Calculated properties

According to SevenNet-l3i5+D3(BJ) (machine-learned potential), Hg3GeO4 (P1) has a lowest optical phonon at the zone centre (negative if imaginary) of 38.58 cm⁻¹.

According to GGA-PBEsol, Al3InS6 (Cm, #8) (+3% equibiaxial strain in (001), other strain components zero) has a lowest optical phonon at the zone centre (negative if imaginary) of 63.32 cm⁻¹, a mean electronic relative permittivity of 4.394 and a long-wavelength refractive index (mean over directions) of 2.096.

According to GGA-PBEsol, AgAlF6 (R-3, #148) (remark: doubtful: a missing or small moment may come from starting with too little spin, or none) has a lowest optical phonon at the zone centre (negative if imaginary) of -55.65 cm⁻¹.

At the GGA-PBEsol level, Al2GaP3 (Imm2, #44) (+2% [100] uniaxial strain) shows a lowest optical phonon at the zone centre (negative if imaginary) of 111.5 cm⁻¹, a mean electronic relative permittivity of 9.091, a mean lattice thermal conductivity at 300 K of 37.93 W/(m K), a mean lattice thermal conductivity at 300 K with a single isotope of each element of 38.73 W/(m K) and a long-wavelength refractive index (mean over directions) of 3.015.

At the HISS level, CGaLa2Ni (P4/mmm, #123) shows a lowest optical phonon at the zone centre (negative if imaginary) of 46.74 cm⁻¹.

At the r²SCAN+D3(BJ) level, Ga3TeSe2 (Cm) (+0.5% biaxial strain in the (001) plane) shows a lowest optical phonon at the zone centre (negative if imaginary) of 50.52 cm⁻¹.

According to LDA+U, Na3VO4 (sodium orthovanadate) (P-43m, #215) has a lowest optical phonon at the zone centre (negative if imaginary) of 124.7 cm⁻¹.

According to GGA-PBEsol, ClO3Rb (P21/m, #11) has a lowest optical phonon at the zone centre (negative if imaginary) of 40.43 cm⁻¹.

According to r²SCAN, AgGeHgNaSSe3 (P1, #1) (biaxial ε∥ = +2%, (010) plane) has a lowest optical phonon at the zone centre (negative if imaginary) of 24.43 cm⁻¹.

According to GGA-PBEsol, CdNi4Sc (F-43m, #216) (-2% [001] uniaxial strain) has a lowest optical phonon at the zone centre (negative if imaginary) of 128.2 cm⁻¹.

At the r²SCAN+D3(BJ) level, C2INO (P-1, #2) (at a pressure of 8 GPa) shows a lowest optical phonon at the zone centre (negative if imaginary) of 55.95 cm⁻¹.

At the LDA level, Heusler TiRu2Ga (Fm-3m) shows a lowest optical phonon at the zone centre (negative if imaginary) of 189.5 cm⁻¹.

At the GGA-PBEsol level, CoCuPd8 (Cmmm, #65) (at a pressure of 6 GPa) shows a lowest optical phonon at the zone centre (negative if imaginary) of 94.02 cm⁻¹.

At the HSE06 level, HfMnRuRh (F-43m) shows a lowest optical phonon at the zone centre (negative if imaginary) of 159.5 cm⁻¹.

At the GGA-PBEsol level, AlB2PAs2 (Imm2) (at 10 GPa) shows a lowest optical phonon at the zone centre (negative if imaginary) of 125.4 cm⁻¹, a mean lattice thermal conductivity at 300 K of 108.9 W/(m K) and a mean lattice thermal conductivity at 300 K with a single isotope of each element of 109.8 W/(m K).

At the r²SCAN level, InRh2Zn (P4/mmm, #123) (biaxial ε∥ = +2%, (110) plane) shows a lowest optical phonon at the zone centre (negative if imaginary) of 112.2 cm⁻¹.